zinc-blende ZnS, vacancy–Cl defect pair (V(Zn)–Cl(S)), lowest-energy configuration for each charge state
functional: HSE06
remark: not checked against measurements
isotropic principal value of the elastic dipole (positive if it expands the crystal) (charge -1, Fermi level at the valence band top): -1.8 eV

zinc-blende gallium(III) antimonide [No. 216], Sb-on-Ga antisite, lowest-energy configuration for each charge state
functional: r2SCAN
remark: not checked against measurements
isotropic principal value of the elastic dipole (positive if it expands the crystal) (charge +2, Fermi level at the valence band top): 7.3 eV

zinc-blende GaP [F-43m], Ga on P's site, in its lowest form at each charge
functional: DD-r2SCAN
remark: not checked against measurements
isotropic principal value of the elastic dipole (positive if it expands the crystal) (charge -2, Fermi level at the valence band top): 4.9 eV

diamond-cubic Ge [Fd-3m], Be on Ge's site, in its lowest form at each charge
functional: DD-r2SCAN
isotropic principal value of the elastic dipole (positive if it expands the crystal) (charge -2, Fermi level at the valence band top): -4.5 eV